{"compound": "clean (110) facet of W", "system": "reaction HfCp(NMe2)3 → C11H22HfN3* + H* (by C-H scission; HfCp(NMe2)3 = (cyclopentadienyl)tris(dimethylamido)hafnium) at a full inhibitor layer of benzaldehyde (bound by benzaldehyde → C7H5O* + ½ H2; 2.0 per nm²), 1.48 nm² supercell", "method": "r2SCAN+rVV10", "remark": "an unconfirmed saddle", "Bader charge of the reacting W atom at the transition state [e]": 0.14, "Bader charge of the reacting C atom at the transition state [e]": 0.47, "Bader charge of the reacting H atom at the transition state [e]": -0.30}